When Ti in an interstitial position in zirconium(IV) silicate (space group #141) is calculated with HSE06 hybrid DFT, the d_min(Ti–O), q = -2 is 2.03 angstrom.